DFT results

Q: What does r2SCAN+rVV10 give for the point defect Au_Pt (site 1 of 4) in CoNi3Pt4Si8 (space group Pm, no. 6) (on 1 of 8 sublattice sites)?
A: The density of states within about 0.4 eV of the Fermi level is 0.252 states/eV per atom.

Q: What does PBEsol give for the neutral point defect V_Y in Ge3O2Sc4Y2 (space group I4/mmm, no. 139) (cell size N_atoms = 33)?
A: The density of states within about 0.4 eV of the Fermi level is 0.415 states/eV per atom.

Task: estimate the r2SCAN+SOC result for the neutral point defect Ta_Ru in Ru2TaTi3 (space group P4/mmm, no. 123) (cell size N_atoms = 24).
Answer: density of states within about 0.4 eV of the Fermi level 0.783 states/eV per atom

Q: What does r2SCAN+rVV10 give for the point defect Zn_Fe (next to 5 Co and 3 Fe) in Co3Fe5 (space group R-3m, no. 166) (on 1 of 20 sublattice sites)?
A: The density of states within about 0.4 eV of the Fermi level is 0.382 states/eV per atom, the spin polarisation near the Fermi level is -26.23 %, the net spin moment of the cell is 73.32 μB and the largest spin moment on one atom is 3.000 μB.